{"formula": "Tl3MnHf2Se6", "sg": "No. 12", "xc": "r2SCAN+rVV10", "mean Bader basin volume (Tl) [Å³]": 30.8, "mean Bader basin volume (Mn) [Å³]": 12.1, "mean Bader basin volume (Hf) [Å³]": 13.2, "mean Bader basin volume (Se) [Å³]": 29.5}
{"formula": "KNa2TlCl6", "sg": "No. 146", "xc": "r2SCAN+rVV10", "mean Bader basin volume (K) [Å³]": 21.1, "mean Bader basin volume (Na) [Å³]": 9.3, "mean Bader basin volume (Tl) [Å³]": 17.9, "mean Bader basin volume (Cl) [Å³]": 34.7}
{"formula": "NbVRu2Sb2", "sg": "No. 6", "xc": "r2SCAN with spin–orbit coupling", "r2SCAN gap with the coupling [eV]": 0.40}
{"formula": "CoGa(BO3)2", "sg": "No. 148", "xc": "r2SCAN+U", "hole mass (in the ab plane) [m_e]": 3.9, "hole mass (along c) [m_e]": 1.3}